## PbSn3Co4Nb4 [P-43m], Bi_{Sn} defect, 1 of 6 replaced
r²SCAN results
remark: doubtful: the moment doesn't fit the electron count, so bands are partly filled on this k-mesh
theoretical width of the largest electronic gap close to EF: 0.982 eV
theoretical electronic gap between occupied and empty levels: 0.000 eV

## antifluorite Li2S, (110) surface, 10.1 Å thin film
r²SCAN results
electron affinity (EA): 1.67 eV

## ordered Sn0.75Ge0.25O2 [P2/m], neutral Ge_{Sn} defect (site 1 of 2), 24 atoms per supercell
HSE06@PBE results
theoretical width of the largest electronic gap close to EF: 2.344 eV
theoretical electronic gap between occupied and empty levels: 2.344 eV

## SnZnMgSiN4 [I-4]
vdW-DF2 results
remark: doubtful: it includes the strain energy of another functional's geometry
energy of mixing ΔE_mix (reference states: Mg2SnSiN4 and Zn2SnSiN4, both in space group I-4): -5.295 meV atom⁻¹

## ordered InTe0.5S0.5 [Pmn21]
GGA-PBEsol results
V/N: 27.1 Å³ per atom

## ordered Ga0.5Al0.5Sb [R3m], (11-20) surface, 8.8 Å thin film
revPBE results
remark: doubtful: it includes the strain energy of another functional's geometry
E_surf: 0.44 J/m2

## silver subfluoride (Ag2F) [P-3m1], (11-20) surface, 4.4 Å thin film
r²SCAN results
E_surf: 0.84 J/m2

## B4P3N [P63mc]
SevenNet-l3i5 (machine-learned potential) results
stiffness matrix element C44: 111.1 GPa
highest Gamma-point phonon wavenumber of the calculated cell: 959.4 1/cm
energy of mixing ΔE_mix (reference states: BN and BP, both in space group P63mc): 335.7 meV atom⁻¹
νH: 0.214
empirical Vickers hardness estimate: 18.66 GPa
longitudinal sound velocity vl (polycrystalline): 10.58 km/s

## rock-salt ZrN [Fm-3m], (001) surface, 4.6 Å film
GGA-PBE results
DOS near EF (about ±0.2 eV): 0.492 states/eV per atom

## Mo3SeS5 [Cm]
PBE+D3(BJ) results
hole conductivity effective mass (directional harmonic mean): 0.712 mₑ
energy of mixing ΔE_mix (reference states: MoSe2 and MoS2, both in space group R3m): -0.184 meV atom⁻¹

## Bi2LuO4Cl [P4/mmm], Br_{Cl} defect, 1 of 4 replaced
SevenNet-0 (machine-learned potential) results
substitutional energy: 0.33 eV

## ordered Hf0.6Zr0.4N [C2/m]
GGA-PBE results
lattice parameter along the a axis: 5.587 angstrom
lattice parameter b: 3.227 angstrom
cell parameter along the c axis: 13.35 angstrom

## TaMoN2, (10-10) film, about 8 Å thick, with P for the outermost N
GGA-PBEsol results
DOS near EF (about ±0.2 eV): 0.592 states/eV per atom

## WP, (100) slab, t ≈ 8 Å, outermost P atoms replaced with Bi
GGA-PBEsol results
avg. NN distance rNN: 2.533 angstrom
thickness between the outermost atoms: 9.243 angstrom
distance from a substituent to the closest unsubstituted atom of the slab: 3.002 angstrom

## ScAl3N4 [Cm], (010) surface, 4.8 Å film
DFT-LDA results
remark: doubtful: it includes the strain energy of another functional's geometry
E_surf: 2.12 J/m2

## GaLi2PTe [P4/mmm], (110) surface, 7.7 Å thin film
r²SCAN results
workfunction: 4.67 eV